First-principles data

## monoclinic ZrO2 (space group P21/c), La on Zr's site next to La on Zr's site, charge -1, spin 1/2, about C1 symmetry, nucleus: Zr with 7 O at 2.07 to 2.20 Å, 2.18 Å from the atom with the most spin
r2SCAN on HSE06 geometries results
remark: this charge is never the stable one; the isotropic part is numerically unsure by about 3 MHz; the isotropic part lacks core polarization; in a test radical the isotropic part was over 25% off the all-electron value
isotropic hyperfine parameter a for zirconium-91: 10.9 MHz

## zircon (ZrSiO<sub>4</sub>), H<sub>i</sub>–Al<sub>Si</sub> pair, charge -1, spin 1/2, about C1 symmetry, nucleus: Zr with 8 O at 2.17 to 2.34 Å and 1 H at 2.49 Å, with the most spin
PBEsol on HSE06 geometries results
remark: hardly checked against measurements for such a metal; this charge is never the stable one; much of the isotropic part may be the PAW potential's error; the isotropic part is numerically unsure by about 3 MHz; the orbital term is left out, and may be large; the isotropic part lacks core polarization
isotropic hyperfine parameter a for zirconium-91: 88.3 MHz

## HfZrO<sub>4</sub> (HZO) (space group Pc, monoclinic), F<sub>O</sub>–C<sub>O</sub> pair, polar orthorhombic phase, Hf and Zr in alternate (001) planes, charge -2, spin 1/2, on the O site with 1 Hf and 2 Zr at a mean 2.11 Å and the O site with 2 Hf and 2 Zr at a mean 2.19 Å, about C1 symmetry, nucleus: Zr with 6 O at 2.11 to 2.43 Å and 1 F at 2.14 Å, with the most spin
HSE06 results
remark: hardly checked against measurements for such a metal; much of the isotropic part may be the PAW potential's error; the isotropic part is numerically unsure by about 3 MHz; the orbital term is left out, and may be large; the isotropic part lacks core polarization
isotropic hyperfine parameter a for zirconium-91: 81.3 MHz

## alpha-aluminum oxide, Zr<sub>Al</sub>–Ca<sub>Al</sub> pair, charge +2, spin 1, about C1 symmetry, nucleus: Zr with 6 O at 2.00 to 2.10 Å, part of the defect, 5.35 Å from the atom with the most spin
HSE06 results
remark: the isotropic part is numerically unsure by about 3 MHz; the isotropic part lacks core polarization
isotropic hyperfine parameter a for zirconium-91: 0.16 MHz

## cubic yttria (space group Ia-3, cubic), Zr<sub>Y</sub>–Zr<sub>Y</sub> pair, charge -1, spin 1/2, on the Y site with 6 O at a mean 2.28 Å and the Y site with 6 O at a mean 2.28 Å, about C1 symmetry, nucleus: Zr with 6 O at 2.10 to 2.81 Å, part of the defect, 3.49 Å from the atom with the most spin
r2SCAN on HSE06 geometries results
remark: hardly checked against measurements for such a metal; much of the isotropic part may be the PAW potential's error; the isotropic part is numerically unsure by about 3 MHz; the orbital term is left out, and may be large; the isotropic part lacks core polarization; in a test radical the isotropic part was over 25% off the all-electron value
isotropic hyperfine parameter a for zirconium-91: -1.27 MHz

## HfO<sub>2</sub> (hafnia) (space group Pca2<sub>1</sub>, orthorhombic), Zr<sub>Hf</sub>–Ta<sub>Hf</sub> pair, charge 0, spin 1/2, about C1 symmetry, nucleus: Zr with 7 O at 2.04 to 2.28 Å, part of the defect, 3.77 Å from the atom with the most spin
PBEsol on HSE06 geometries results
remark: hardly checked against measurements for such a metal; the isotropic part is numerically unsure by about 3 MHz; the electron may be partly the host's own; the isotropic part lacks core polarization
isotropic hyperfine parameter a for zirconium-91: 10.6 MHz

## bixbyite indium(III) oxide, Zr<sub>In</sub>–Zn<sub>In</sub> pair, charge +1, spin 1/2, on the In site with 6 O at a mean 2.19 Å and the In site with 6 O at a mean 2.19 Å, about C1 symmetry, nucleus: Zr with 6 O at 2.06 to 2.19 Å, part of the defect, 6.17 Å from the atom with the most spin
PBEsol on HSE06 geometries results
remark: the isotropic part is numerically unsure by about 3 MHz; the isotropic part lacks core polarization
isotropic hyperfine parameter a for zirconium-91: 0.50 MHz

## wurtzite aluminum nitride, Zr<sub>Al</sub>–Hf<sub>Al</sub> pair, charge 0, spin 1, about Cs symmetry, nucleus: Zr with 5 N at 2.09 to 2.79 Å, part of the defect and with the most spin
PBEsol on HSE06 geometries results
remark: hardly checked against measurements for such a metal; the ground state is unsure; much of the isotropic part may be the PAW potential's error; the isotropic part is numerically unsure by about 3 MHz; the orbital term is left out, and may be large; the isotropic part lacks core polarization
isotropic hyperfine parameter a for zirconium-91: 9.61 MHz

## hexagonal lanthana, Zr<sub>La</sub>–Si<sub>La</sub> pair, charge +1, spin 1/2, about Cs symmetry, nucleus: Zr with 5 O at 2.04 to 2.45 Å and 1 Si at 3.09 Å, part of the defect and with the most spin
PBEsol on HSE06 geometries results
remark: hardly checked against measurements for such a metal; this charge is never the stable one; much of the isotropic part may be the PAW potential's error; the isotropic part is numerically unsure by about 3 MHz; the orbital term is left out, and may be large; the isotropic part lacks core polarization
isotropic hyperfine parameter a for zirconium-91: -203 MHz

## α-quartz SiO2 (space group P3221), Zr on Si's site next to Zr on Si's site, charge -1, spin 1/2, about C1 symmetry, nucleus: Zr with 4 O at 1.93 to 1.97 Å, part of the defect, 3.06 Å from the atom with the most spin
PBEsol on HSE06 geometries results
remark: hardly checked against measurements for such a metal; a lower, rearranged state exists; much of the isotropic part may be the PAW potential's error; the isotropic part is numerically unsure by about 3 MHz; the orbital term is left out, and may be large; the isotropic part lacks core polarization
isotropic hyperfine parameter a for zirconium-91: -98.6 MHz

## beta-Ga2O3 (space group C2/m), Zn on Ga's site next to Zr on Ga's site, charge +1, spin 1/2, on the Ga site with 4 O at a mean 1.84 Å and the Ga site with 6 O at a mean 2.00 Å, about C1 symmetry, nucleus: Zr with 6 O at 1.97 to 2.21 Å, part of the defect, 4.67 Å from the atom with the most spin
HSE06 results
remark: the isotropic part is numerically unsure by about 3 MHz; the isotropic part lacks core polarization
isotropic hyperfine parameter a for zirconium-91: 0.03 MHz